Calculated properties

Formula  Symmetry  Theory  Result
Pd₅AuAg₂  No. 10  optB86b-vdW  average volume per atom 16 Å3/atom
MgIn₂ZrN₄  No. 121  HSE06  calculated minimum direct energy gap 3.018 eV